DFT results

Ba<sub>2</sub>ReO<sub>6</sub>H (Cm) was studied in r2SCAN, where its m<sub>e</sub>* equals 1.80 m_e.
FeAu3O6 (C2/m) was studied in r2SCAN+U, where its m<sub>e</sub>* equals 1.20 m_e.
Within r2SCAN+rVV10, MgHgCl4 (C2/m) is found to have a m<sub>e</sub>* of 0.48 m_e.
Within r2SCAN, Mg<sub>3</sub>IO<sub>6</sub> (R-3) is found to have a m<sub>e</sub>* of 1.50 m_e.
the protactinium hafnium selenide PaHfSe<sub>4</sub> (C2/m) was studied in r2SCAN+rVV10, where its m<sub>e</sub>* equals 0.99 m_e.
Within r2SCAN+rVV10, Mg<sub>3</sub>AsP (P2<sub>1</sub>/m) is found to have a m<sub>e</sub>* of 0.42 m_e.
Na2MgZn2Se4 (C2/m) was studied in r2SCAN, where its m<sub>e</sub>* equals 0.21 m_e.
Within r2SCAN+U, rhombohedral SrMnSe2O8 (R-3, #148) is found to have a m<sub>e</sub>* of 0.50 m_e.
the thallium lead cadmium fluoride Tl<sub>3</sub>PbCd<sub>2</sub>F<sub>9</sub> (P-3m1) was studied in r2SCAN, where its m<sub>e</sub>* equals 1.10 m_e.
the sodium silver bromide NaAg<sub>3</sub>Br<sub>4</sub> (I-42m) was studied in r2SCAN+rVV10, where its m<sub>e</sub>* equals 0.31 m_e.
Cs2NbBr5Cl (I4mm) was studied in r2SCAN+rVV10, where its m<sub>e</sub>* equals 2.10 m_e.
cubic francium thorium bromide Fr2ThBr6 (Fm-3m, #225) was studied in r2SCAN+rVV10, where its m<sub>e</sub>* equals 41.00 m_e.
LiURuO6 (P-31c) was studied in r2SCAN, where its m<sub>e</sub>* equals 5.70 m_e.
Within r2SCAN+rVV10, α-GaGeTe is found to have a m<sub>e</sub>* of 0.22 m_e.
orthorhombic Mo<sub>3</sub>Al<sub>2</sub>O<sub>12</sub> was studied in r2SCAN, where its m<sub>e</sub>* equals 10.00 m_e.
the sodium bismuth oxide Na<sub>3</sub>BiO<sub>4</sub> (P2/c) was studied in r2SCAN, where its m<sub>e</sub>* equals 0.44 m_e.